Simulation summary

formula; system; functional; density of states within about 0.2 eV of the Fermi level [states/eV per atom]
niobium diselenide; two-dimensional (2D) nanosheet; DFT (PBE); 0.908